Relaxed structures from a DFT study of interstitial O near the interface of SiO2 on Si0.75Ge0.25(001) strained to Si

They can include metastable forms and reference structures, such as a clean host or a free molecule. Learned potentials proposed many of the starting structures, and made any amorphous part.

A periodic cell (Ge20H6O70Si113), relaxed in r2SCAN:
209
Lattice="10.8886 0 0 0 10.8886 0 0.5327 0.1803 30.2467" pbc="T T T"
O 2.8 8.169 0.195
O 8.272 2.704 0.272
Si 4.367 4.145 0.634
Si 1.265 1.145 0.662
Si 1.645 7.08 0.655
Si 3.937 9.276 0.661
Si 7.217 1.547 0.784
Si 9.414 3.764 0.807
Si 7.409 7.309 0.856
Si 9.088 9.006 0.886
Si 2.806 5.412 1.896
Si 5.642 2.762 2.045
Si 8.316 5.468 2.02
Si 0.084 8.155 2.047
Si 5.555 8.174 2.002
Si 2.825 10.888 1.988
Si 0.061 2.571 2.094
Si 8.263 10.835 2.123
Si 4.198 1.387 3.334
Si 1.484 4.026 3.311
Si 4.186 6.758 3.315
Si 6.972 4.11 3.419
Si 9.687 6.754 3.431
Si 1.466 9.531 3.38
Si 6.835 9.535 3.445
Si 9.624 1.274 3.495
Si 2.86 2.736 4.721
Si 2.858 8.155 4.697
Si 8.286 8.165 4.737
Si 8.31 2.728 4.782
Ge 0.137 5.358 4.785
Ge 5.528 5.423 4.772
Ge 0.114 10.818 4.847
Ge 5.49 10.9 4.81
Ge 1.524 6.803 6.15
Ge 1.509 1.379 6.168
Ge 6.93 1.389 6.186
Si 9.648 4.028 6.2
Si 4.177 4.057 6.17
Ge 6.935 6.821 6.17
Si 4.145 9.489 6.168
Si 9.604 9.466 6.2
Si 8.299 5.413 7.537
Si 10.996 8.138 7.541
Si 5.537 8.181 7.547
Si 5.546 2.742 7.558
Si 11.007 2.705 7.577
Si 2.865 5.428 7.559
Si 2.835 10.862 7.551
Si 8.287 10.869 7.561
Si 4.181 1.37 8.882
Si 9.632 1.352 8.934
Si 1.506 4.054 8.909
Si 6.942 4.072 8.912
Si 4.199 6.817 8.925
Si 9.645 6.779 8.893
Si 1.47 9.499 8.901
Si 6.911 9.522 8.909
Si 8.291 8.152 10.232
Si 2.88 2.729 10.282
Si 8.296 2.737 10.303
Ge 5.57 5.431 10.305
Ge 11 5.395 10.282
Si 2.847 8.191 10.287
Ge 10.991 10.846 10.311
Ge 5.521 10.902 10.28
Ge 1.531 1.363 11.691
Ge 6.887 1.411 11.71
Si 4.215 4.061 11.705
Si 9.653 4.057 11.714
Ge 1.51 6.784 11.682
Ge 6.974 6.825 11.71
Si 9.59 9.463 11.658
Si 4.162 9.562 11.692
Si 10.935 8.095 13.015
Si 5.558 8.238 13.006
Si 8.222 10.823 12.992
Si 11.038 2.715 13.058
Si 2.908 5.428 13.077
Si 8.336 5.428 13.108
Si 2.858 10.9 13.145
Si 5.538 2.78 13.169
Si 9.603 1.287 14.258
Si 1.415 9.426 14.318
Si 1.551 4.057 14.42
Si 4.266 6.887 14.372
Si 6.881 9.534 14.437
Si 6.978 4.133 14.512
Si 9.65 6.796 14.511
Si 4.186 1.421 14.566
Si 10.901 10.755 15.589
Si 8.38 2.653 15.713
Si 2.803 8.158 15.7
Ge 11.091 5.41 15.837
Ge 5.773 5.749 15.838
Si 8.287 8.235 15.804
Si 3.031 2.977 15.947
Ge 5.583 10.928 15.914
O 1.087 0.901 16.275
Si 10.085 3.609 17
Si 4.212 4.613 17.077
Si 1.82 6.582 17.132
Si 3.95 9.622 17.084
Si 9.43 9.77 17.11
Si 7.304 1.171 17.167
Si 0.827 1.998 17.442
O 2.332 2.621 17.451
Ge 6.945 7.199 17.48
O 3.032 5.611 17.657
O 8.374 10.913 17.662
H 3.02 10.54 17.799
O 5.033 3.987 18.335
H 9.66 3.968 18.365
O 1.122 7.238 18.449
O 10.008 8.989 18.436
O 6.825 2.032 18.471
Si 5.347 8.584 18.583
O 0.346 1.171 18.75
Si 6.342 3.444 19.1
O 7.567 4.516 19.129
O 9.607 6.44 19.183
Si 10.649 7.694 19.183
Si 8.019 6.072 19.357
O 5.946 9.882 19.417
O 4.771 7.554 19.734
Si 10.952 1.221 20.337
O 5.871 3.196 20.608
O 9.36 1.151 20.69
O 11.055 8.148 20.682
O 0.694 2.603 20.855
O 7.732 6.413 20.931
Si 5.655 10.443 20.914
O 4.712 0.858 20.973
O 0.744 10.78 20.983
O 3.277 2.994 21.23
Si 4.549 7.725 21.334
Si 4.75 2.403 21.45
O 7.074 10.846 21.546
O 1.591 4.982 21.578
Si 10.983 9.447 21.645
O 3.03 7.289 21.668
O 4.879 9.267 21.723
Si 8.619 0.253 21.831
Si 1.79 3.364 21.757
O 9.41 9.733 21.933
O 5.522 6.777 22.196
Si 7.025 6.233 22.384
Si 2.35 6.078 22.494
O 6.991 4.683 22.861
O 5.263 2.583 22.977
O 0.868 9.165 23.029
O 8.717 1.026 23.234
O 1.509 2.856 23.262
O 3.511 5.241 23.257
O 7.735 7.127 23.537
O 1.394 6.677 23.641
Si 6.231 3.594 23.8
H 1.933 3.285 24.012
Si 0.742 8.048 24.189
O 10.094 7.734 24.473
O 7.283 2.714 24.633
Si 8.1 1.327 24.686
Si 3.941 5.175 24.806
O 5.334 4.383 24.888
Si 8.592 7.4 24.883
O 7.12 11 25.152
O 4.148 6.653 25.402
O 2.735 4.357 25.516
O 1.456 8.548 25.535
O 9.355 1.55 25.674
O 8.549 6.065 25.796
O 8.077 8.646 25.779
O 5.527 8.864 25.881
Si 6.904 9.706 26.108
O 0.773 2.801 26.292
H 2.643 10.577 26.448
Si 4.684 7.648 26.556
Si 10.132 2.475 26.727
Si 2.034 3.672 26.8
Si 2.176 9.235 26.809
O 9.359 3.856 26.959
Si 8.953 5.393 27.201
O 3.405 8.292 27.285
O 3.128 2.719 27.499
O 5.54 6.79 27.633
O 6.901 10.249 27.636
O 10.792 0.474 27.701
O 5.397 4.112 27.678
O 1.596 4.842 27.812
O 10.205 6.188 27.881
O 5.274 1.434 28.052
O 1.184 9.295 28.091
O 10.125 1.699 28.2
O 7.678 5.385 28.185
Si 4.542 2.855 28.26
Si 6.078 5.437 28.34
Si 6.114 0.232 28.748
Si 0.54 5.589 28.775
Si 11.134 10.304 28.914
O 9.863 9.524 29.522
O 1.364 6.712 29.584
O 5.11 10.137 29.558
O 7.182 0.927 29.73
H 7.694 7.322 29.654
H 2.305 2.144 29.804
O 4.298 3.205 29.83
O 10.776 4.497 29.764
O 5.717 5.409 29.93
O 0.925 11.014 30.187

A periodic cell (Ge20H6O70Si113), relaxed in r2SCAN:
209
Lattice="10.8886 0 0 0 10.8886 0 0.5327 0.1803 30.2467" pbc="T T T"
O 8.323 2.68 0.233
O 2.794 8.162 0.167
Si 4.387 4.111 0.629
Si 1.651 7.06 0.624
Si 3.918 9.28 0.64
Si 1.217 1.19 0.686
Si 7.238 1.541 0.731
Si 9.44 3.749 0.814
Si 7.402 7.272 0.857
Si 9.158 8.89 0.91
Si 2.815 5.388 1.87
Si 5.667 2.729 2.036
Si 8.311 5.435 2.02
Si 5.544 8.162 1.974
Si 8.3 10.797 2.025
Si 2.776 10.863 1.968
Si 0.058 2.586 2.149
Si 0.122 8.075 2.097
Si 4.188 1.358 3.301
Si 1.501 4.03 3.326
Si 4.186 6.743 3.295
Si 6.975 4.078 3.422
Si 9.687 6.697 3.45
Si 1.47 9.503 3.395
Si 6.864 9.516 3.388
Si 9.61 1.236 3.475
Si 2.875 2.717 4.71
Si 2.868 8.13 4.698
Si 8.29 8.144 4.719
Si 8.307 2.691 4.779
Ge 0.147 5.33 4.81
Ge 5.528 5.406 4.758
Ge 0.104 10.796 4.841
Ge 5.507 10.875 4.767
Si 4.166 9.47 6.149
Ge 1.511 1.361 6.152
Ge 6.921 1.363 6.178
Si 4.182 4.04 6.164
Si 9.651 3.99 6.2
Ge 1.528 6.79 6.157
Ge 6.937 6.804 6.156
Si 9.601 9.444 6.195
Si 8.303 5.393 7.524
Si 10.998 8.125 7.54
Si 5.545 8.163 7.54
Si 2.845 10.845 7.531
Si 5.548 2.725 7.552
Si 11.014 2.68 7.577
Si 2.869 5.409 7.558
Si 8.284 10.849 7.554
Si 9.633 1.332 8.928
Si 4.181 1.355 8.874
Si 1.509 4.038 8.906
Si 6.946 4.056 8.905
Si 4.203 6.802 8.919
Si 9.646 6.761 8.886
Si 1.478 9.488 8.89
Si 6.913 9.504 8.908
Si 8.296 8.136 10.228
Si 2.884 2.715 10.278
Si 8.301 2.724 10.297
Ge 5.576 5.417 10.298
Ge 11.003 5.382 10.278
Si 2.851 8.178 10.28
Ge 10.998 10.833 10.304
Ge 5.523 10.889 10.274
Ge 1.532 1.353 11.687
Ge 6.888 1.402 11.705
Si 9.654 4.047 11.711
Si 4.218 4.052 11.699
Ge 1.512 6.775 11.678
Ge 6.976 6.814 11.707
Si 9.596 9.451 11.651
Si 4.163 9.55 11.689
Si 10.939 8.09 13.013
Si 5.56 8.227 13.003
Si 8.226 10.813 12.984
Si 11.044 2.709 13.054
Si 2.914 5.422 13.072
Si 8.338 5.42 13.106
Si 2.861 10.893 13.142
Si 5.54 2.775 13.166
Si 9.606 1.281 14.248
Si 1.419 9.421 14.319
Si 1.557 4.054 14.416
Si 4.27 6.878 14.375
Si 6.882 9.527 14.431
Si 6.977 4.132 14.512
Si 9.65 6.794 14.507
Si 4.187 1.418 14.562
Si 10.902 10.754 15.584
Si 8.382 2.65 15.7
Si 2.81 8.155 15.702
Ge 11.097 5.415 15.828
Si 8.283 8.229 15.803
Si 3.037 2.977 15.947
Ge 5.776 5.748 15.851
Ge 5.587 10.926 15.906
O 1.081 0.903 16.278
Si 10.081 3.619 16.984
Si 4.217 4.608 17.091
Si 1.823 6.581 17.133
Si 3.953 9.627 17.083
Si 9.427 9.769 17.098
Si 7.307 1.172 17.158
Si 0.819 2.011 17.432
O 2.329 2.624 17.446
Ge 6.941 7.211 17.496
O 3.033 5.606 17.661
O 8.373 10.912 17.657
H 3.018 10.552 17.78
H 9.649 3.977 18.347
O 5.029 3.989 18.359
O 1.124 7.237 18.449
O 10.009 8.989 18.42
O 6.827 2.037 18.458
Si 5.343 8.609 18.604
O 11.21 1.208 18.746
Si 6.345 3.438 19.111
O 7.563 4.517 19.143
O 9.611 6.443 19.184
Si 10.65 7.7 19.176
Si 8.024 6.072 19.366
O 5.921 9.915 19.442
O 4.762 7.58 19.751
Si 10.95 1.273 20.337
O 5.89 3.157 20.62
O 9.362 1.225 20.712
O 11.052 8.177 20.669
O 0.714 2.652 20.839
O 7.751 6.412 20.943
Si 5.652 10.465 20.949
O 4.673 0.856 21.045
O 0.734 10.821 20.965
O 3.293 3.053 21.22
Si 4.564 7.727 21.357
Si 4.743 2.417 21.476
O 7.069 10.923 21.548
O 1.589 5.027 21.616
Si 10.966 9.487 21.617
O 3.037 7.332 21.704
Si 8.618 0.306 21.835
Si 1.804 3.407 21.756
O 4.939 9.255 21.769
O 9.391 9.774 21.889
O 5.522 6.728 22.18
Si 7.03 6.199 22.385
Si 2.339 6.131 22.534
O 7.037 4.639 22.841
O 5.229 2.631 23.009
O 0.841 9.216 23.006
O 1.534 2.86 23.249
O 8.733 1.045 23.259
O 3.499 5.3 23.3
O 7.699 7.083 23.566
O 1.375 6.747 23.671
Si 6.243 3.608 23.819
H 1.966 3.268 24.006
Si 0.688 8.118 24.18
O 10.033 7.803 24.427
Si 8.093 1.298 24.712
O 7.242 2.673 24.672
Si 3.959 5.222 24.838
O 5.399 4.505 24.872
Si 8.582 7.34 24.897
O 7.159 10.918 25.133
O 2.816 4.308 25.524
O 4.034 6.688 25.492
O 1.33 8.675 25.539
O 9.331 1.501 25.736
O 8.683 5.953 25.734
O 7.999 8.514 25.854
O 5.468 8.869 25.895
H 2.906 10.626 25.878
Si 6.878 9.652 26.118
O 0.742 2.9 26.155
Si 4.549 7.734 26.614
Si 2.201 9.552 26.585
Si 10.189 2.421 26.742
Si 2.01 3.691 26.769
O 9.338 3.745 27.104
Si 8.925 5.309 27.195
O 3.28 8.517 27.252
O 3.017 2.699 27.552
O 5.237 4.166 27.644
O 6.851 10.253 27.623
O 5.351 6.86 27.731
O 1.251 10.23 27.709
O 1.555 4.88 27.751
O 10.121 6.124 27.948
O 5.226 1.452 27.987
O 10.556 1.522 28.034
O 7.548 5.407 28.028
Si 4.47 2.856 28.244
Si 5.967 5.47 28.306
Si 11.055 10.992 28.63
Si 6.074 0.266 28.712
Si 0.524 5.585 28.775
O 9.646 10.137 28.763
O 1.363 6.73 29.542
H 7.73 7.259 29.65
O 10.245 9.021 29.555
O 5.087 10.185 29.559
O 7.145 1.006 29.658
O 4.323 3.162 29.832
O 10.868 4.476 29.813
H 2.339 2.223 29.9
O 5.721 5.378 29.917
O 0.749 0.338 30.121

A periodic cell (Ge20H6O70Si113, charge -2), relaxed in r2SCAN:
209
Lattice="10.8886 0 0 0 10.8886 0 0.5327 0.1803 30.2467" pbc="T T T"
O 2.884 8.187 0.137
O 8.344 2.747 0.252
Si 1.072 1.592 0.405
Si 4.367 4.138 0.642
Si 1.696 7.13 0.602
Si 9.156 9.107 0.749
Si 4.052 9.239 0.679
Si 7.274 1.597 0.779
Si 7.501 7.37 0.797
O 2.502 1.014 0.886
Si 9.414 3.847 0.88
Si 2.832 5.451 1.874
Si 5.672 2.777 2.043
Si 8.323 5.546 2.038
Si 0.122 8.231 1.961
Si 5.652 8.156 2.001
Si 3.045 10.856 2.047
Si 8.31 10.858 2.092
Si 0.045 2.676 2.172
Si 1.543 4.081 3.326
Si 4.221 6.791 3.301
Si 1.497 9.595 3.332
Si 4.316 1.395 3.411
Si 6.987 4.156 3.414
Si 9.747 6.835 3.393
Si 6.902 9.556 3.434
Si 9.632 1.297 3.504
Si 2.893 8.211 4.648
Si 2.911 2.76 4.71
Si 8.344 8.2 4.714
Si 8.326 2.772 4.768
Ge 0.173 5.415 4.769
Ge 5.536 5.448 4.777
Ge 0.138 10.843 4.838
Ge 5.586 10.902 4.855
Ge 1.57 6.857 6.14
Ge 1.546 1.412 6.16
Ge 6.992 1.431 6.221
Si 4.197 4.076 6.181
Si 9.675 4.066 6.182
Ge 6.978 6.86 6.157
Si 4.174 9.505 6.161
Si 9.634 9.49 6.202
Si 2.882 5.444 7.55
Si 8.317 5.424 7.523
Si 5.55 8.193 7.536
Si 11.011 8.16 7.532
Si 2.86 10.871 7.537
Si 11.018 2.733 7.556
Si 5.557 2.761 7.56
Si 8.329 10.879 7.57
Si 4.19 1.387 8.876
Si 9.655 1.382 8.924
Si 1.521 4.071 8.894
Si 6.965 4.083 8.9
Si 4.209 6.837 8.913
Si 9.652 6.804 8.878
Si 1.495 9.51 8.884
Si 6.929 9.534 8.897
Si 8.295 8.159 10.213
Si 2.877 2.737 10.265
Si 8.304 2.746 10.282
Ge 5.569 5.429 10.286
Ge 10.996 5.4 10.263
Si 2.853 8.198 10.266
Ge 10.995 10.846 10.291
Ge 5.521 10.903 10.267
Si 9.586 9.464 11.646
Ge 1.528 1.37 11.68
Ge 6.896 1.419 11.703
Si 4.21 4.059 11.691
Si 9.647 4.061 11.701
Ge 1.515 6.794 11.672
Ge 6.972 6.834 11.698
Si 4.152 9.566 11.681
Si 11.017 2.714 13.035
Si 10.915 8.097 12.993
Si 5.532 8.231 12.986
Si 8.216 10.806 12.976
Si 5.515 2.774 13.149
Si 2.899 5.412 13.057
Si 8.322 5.419 13.086
Si 2.847 10.891 13.127
Si 9.588 1.281 14.24
Si 1.398 9.422 14.299
Si 1.539 4.046 14.394
Si 4.242 6.881 14.358
Si 6.86 9.52 14.414
Si 4.162 1.421 14.544
Si 6.96 4.123 14.487
Si 9.625 6.8 14.482
Si 10.869 10.737 15.566
Si 8.35 2.638 15.688
Si 2.773 8.146 15.687
Ge 11.067 5.403 15.799
Ge 5.744 5.73 15.823
Si 8.251 8.215 15.787
Si 3.003 2.968 15.926
Ge 5.553 10.913 15.888
O 1.049 0.862 16.301
Si 10.052 3.611 16.964
Si 7.272 1.154 17.14
Si 4.18 4.601 17.062
Si 1.784 6.564 17.113
Si 3.925 9.606 17.071
Si 9.39 9.752 17.077
Si 0.789 2.004 17.416
O 2.298 2.614 17.438
Ge 6.911 7.175 17.481
O 3.001 5.6 17.652
O 8.342 10.898 17.654
H 3.007 10.519 17.809
O 4.989 3.977 18.34
H 9.634 3.968 18.334
O 1.076 7.203 18.445
O 9.966 8.971 18.415
O 6.782 2.006 18.456
Si 5.311 8.561 18.577
O 11.189 1.224 18.757
Si 6.295 3.411 19.091
O 7.524 4.476 19.157
O 9.558 6.426 19.213
Si 10.603 7.678 19.16
Si 7.97 6.039 19.367
O 5.898 9.86 19.434
O 4.727 7.545 19.75
Si 10.881 1.263 20.329
O 5.811 3.133 20.6
O 9.287 1.199 20.682
O 11.011 8.159 20.659
O 0.612 2.634 20.895
Si 5.591 10.434 20.915
O 4.599 0.818 20.98
O 7.697 6.34 20.966
O 0.659 10.811 20.971
O 3.207 3 21.205
Si 4.521 7.704 21.347
Si 4.666 2.372 21.433
O 6.989 10.918 21.544
O 1.545 5.002 21.613
Si 10.893 9.467 21.599
O 2.993 7.306 21.7
Si 8.545 0.281 21.803
Si 1.736 3.381 21.77
O 4.877 9.237 21.757
O 9.31 9.743 21.851
O 5.475 6.722 22.199
Si 6.966 6.142 22.399
Si 2.284 6.113 22.527
O 6.913 4.587 22.872
O 5.137 2.553 22.976
O 0.746 9.205 23.005
O 8.677 1.016 23.229
O 1.494 2.865 23.28
O 3.431 5.295 23.324
O 1.292 6.729 23.638
O 7.664 6.993 23.593
Si 6.125 3.524 23.82
H 1.918 3.307 24.024
Si 0.625 8.099 24.173
O 9.975 7.793 24.466
Si 8.044 1.247 24.689
O 7.129 2.581 24.658
O 5.252 4.367 24.893
Si 3.858 5.171 24.869
Si 8.545 7.253 24.926
O 7.17 10.823 25.119
O 2.643 4.311 25.522
O 4.031 6.626 25.534
O 1.327 8.636 25.507
O 9.294 1.52 25.669
O 8.705 5.848 25.728
O 7.924 8.398 25.897
O 5.415 8.87 25.978
H 2.804 10.607 26.069
Si 6.863 9.601 26.156
O 0.734 2.713 26.392
Si 4.521 7.688 26.663
Si 2.111 9.459 26.662
Si 10.113 2.274 26.835
Si 2.007 3.607 26.838
O 9.335 3.656 27.194
Si 8.975 5.243 27.212
O 3.213 8.419 27.283
O 3.157 2.662 27.45
O 6.931 10.26 27.632
O 5.357 4.148 27.652
O 5.372 6.836 27.754
O 1.058 10.002 27.763
O 1.616 4.782 27.861
O 10.217 6.084 27.858
O 10.239 1.175 28.016
O 5.323 1.464 28.065
O 7.617 5.439 28.055
Si 4.545 2.866 28.255
Si 6.032 5.465 28.344
Si 6.172 0.262 28.765
Si 0.575 5.597 28.797
Si 10.935 10.791 28.761
O 9.883 9.733 29.384
H 1.779 2.704 29.531
O 1.415 6.787 29.49
H 7.713 7.312 29.616
O 5.196 10.157 29.579
O 7.267 0.988 29.689
O 4.247 3.263 29.792
O 10.826 4.593 29.866
O 5.778 5.371 29.941
O 0.819 0.472 30.052

A periodic cell (Ge20H6O70Si113), relaxed in HSE06:
209
Lattice="10.8886 0 0 0 10.8886 0 0.5327 0.1803 30.2467" pbc="T T T"
O 2.876 8.152 0.189
O 8.328 2.723 0.291
Si 1.065 1.566 0.407
Si 4.37 4.112 0.63
Si 1.688 7.087 0.61
Si 4.044 9.215 0.686
Si 7.259 1.566 0.781
Si 7.498 7.348 0.798
Si 9.16 9.092 0.75
O 2.478 0.99 0.931
Si 9.407 3.822 0.885
Si 2.836 5.42 1.879
Si 5.667 2.752 2.045
Si 8.319 5.528 2.038
Si 5.653 8.132 2
Si 0.121 8.201 1.964
Si 3.036 10.829 2.062
Si 8.305 10.837 2.096
Si 10.925 2.649 2.178
Si 1.535 4.055 3.326
Si 4.225 6.757 3.299
Si 1.489 9.564 3.339
Si 4.312 1.371 3.416
Si 6.982 4.132 3.409
Si 9.741 6.807 3.396
Si 6.897 9.533 3.433
Si 9.633 1.268 3.505
Si 2.907 2.737 4.722
Si 2.897 8.184 4.659
Si 8.339 8.179 4.731
Si 8.33 2.747 4.772
Ge 0.181 5.401 4.77
Ge 5.543 5.427 4.778
Ge 0.141 10.822 4.842
Ge 5.592 10.886 4.859
Ge 1.568 6.834 6.137
Ge 1.54 1.387 6.16
Ge 6.992 1.41 6.217
Si 4.202 4.061 6.18
Si 9.681 4.053 6.174
Ge 6.969 6.831 6.153
Si 4.181 9.491 6.16
Si 9.638 9.477 6.206
Si 8.327 5.419 7.523
Si 0.141 8.149 7.537
Si 5.565 8.182 7.539
Si 2.866 10.866 7.539
Si 0.142 2.722 7.558
Si 5.572 2.748 7.563
Si 2.891 5.443 7.554
Si 8.335 10.879 7.576
Si 4.203 1.375 8.876
Si 9.669 1.37 8.934
Si 1.526 4.067 8.894
Si 6.971 4.079 8.905
Si 4.225 6.824 8.92
Si 9.669 6.787 8.879
Si 1.5 9.507 8.893
Si 6.935 9.53 8.899
Si 8.312 8.156 10.216
Si 2.897 2.736 10.265
Si 8.317 2.742 10.296
Ge 5.593 5.433 10.295
Ge 11.017 5.401 10.272
Si 2.868 8.195 10.278
Ge 5.541 10.904 10.273
Ge 11.022 10.855 10.303
Si 9.608 9.469 11.639
Ge 1.553 1.37 11.682
Ge 6.903 1.414 11.706
Si 4.23 4.063 11.688
Si 9.666 4.064 11.704
Ge 1.525 6.79 11.676
Ge 6.991 6.831 11.698
Si 4.175 9.566 11.683
Si 11.048 2.717 13.04
Si 10.943 8.105 13.004
Si 5.562 8.234 12.992
Si 8.236 10.815 12.981
Si 2.924 5.426 13.062
Si 8.345 5.429 13.094
Si 2.872 10.901 13.136
Si 5.542 2.781 13.157
Si 9.617 1.287 14.238
Si 1.424 9.434 14.31
Si 1.56 4.055 14.395
Si 4.272 6.885 14.362
Si 6.884 9.525 14.419
Si 6.98 4.135 14.493
Si 9.648 6.804 14.49
Si 4.189 1.42 14.556
Si 10.898 10.753 15.577
Si 8.377 2.648 15.678
Si 2.804 8.152 15.687
Ge 11.096 5.413 15.794
Ge 5.774 5.743 15.831
Si 8.263 8.213 15.795
Si 3.019 2.972 15.933
Ge 5.585 10.915 15.892
O 1.064 0.88 16.31
Si 10.074 3.623 16.951
Si 7.303 1.165 17.135
Si 4.204 4.604 17.064
Si 1.811 6.572 17.113
Si 3.957 9.609 17.071
Si 9.411 9.754 17.072
Si 0.803 2.015 17.433
O 2.311 2.627 17.428
Ge 6.935 7.178 17.5
O 3.026 5.607 17.632
O 8.371 10.907 17.627
H 3.028 10.534 17.773
O 5.025 3.983 18.322
H 9.63 4.007 18.302
O 6.809 2.026 18.429
O 1.09 7.208 18.425
O 9.991 8.961 18.384
Si 5.326 8.57 18.598
O 11.188 1.25 18.764
Si 6.317 3.415 19.093
O 7.545 4.481 19.149
O 9.581 6.434 19.208
Si 10.627 7.684 19.158
Si 8.004 6.031 19.39
O 5.901 9.874 19.429
O 4.745 7.55 19.752
Si 10.896 1.28 20.347
O 5.82 3.124 20.585
O 11.04 8.183 20.638
O 9.307 1.217 20.704
O 0.633 2.652 20.888
Si 5.604 10.44 20.921
O 4.612 0.819 20.98
O 7.728 6.325 20.975
O 0.677 10.824 20.965
O 3.222 3.007 21.2
Si 4.675 2.372 21.431
Si 4.546 7.704 21.356
O 7.01 10.918 21.524
O 1.567 5.007 21.626
Si 10.911 9.481 21.592
O 3.024 7.299 21.703
Si 8.56 0.28 21.806
Si 1.756 3.388 21.774
O 4.898 9.238 21.753
O 9.327 9.746 21.824
O 5.513 6.731 22.194
Si 6.994 6.137 22.411
Si 2.304 6.119 22.538
O 6.922 4.586 22.881
O 5.152 2.556 22.966
O 0.747 9.211 22.999
O 8.675 0.979 23.246
O 1.51 2.858 23.274
O 3.443 5.3 23.341
O 1.313 6.747 23.637
O 7.704 6.981 23.597
Si 6.134 3.518 23.821
H 1.927 3.295 24.021
Si 0.642 8.112 24.172
O 10.002 7.793 24.492
Si 8.038 1.231 24.697
O 7.135 2.569 24.651
O 5.257 4.348 24.898
Si 3.866 5.152 24.881
Si 8.57 7.252 24.935
O 7.157 10.822 25.15
O 2.654 4.285 25.531
O 1.353 8.665 25.493
O 4.034 6.596 25.563
O 9.287 1.507 25.677
O 8.725 5.853 25.749
O 7.933 8.397 25.895
O 5.421 8.839 25.992
H 2.822 10.624 26.119
Si 6.86 9.583 26.16
O 0.733 2.69 26.395
Si 4.52 7.667 26.675
Si 2.125 9.458 26.669
Si 10.111 2.257 26.831
Si 2.003 3.584 26.833
O 9.342 3.641 27.203
Si 8.971 5.224 27.219
O 3.216 8.408 27.291
O 3.143 2.644 27.474
O 5.35 4.123 27.669
O 6.912 10.225 27.651
O 5.359 6.814 27.779
O 1.059 9.974 27.778
O 1.599 4.749 27.864
O 10.198 6.055 27.907
O 10.24 1.154 28.016
O 5.313 1.439 28.082
O 7.609 5.415 28.059
Si 4.537 2.842 28.258
Si 6.027 5.443 28.342
Si 6.158 0.235 28.767
Si 0.569 5.556 28.804
Si 10.937 10.773 28.753
O 9.889 9.717 29.404
O 1.413 6.736 29.518
H 1.799 2.692 29.556
H 7.718 7.279 29.622
O 5.185 10.145 29.609
O 7.247 0.954 29.71
O 4.252 3.229 29.806
O 10.842 4.557 29.899
O 5.78 5.344 29.948
O 0.806 0.458 30.058
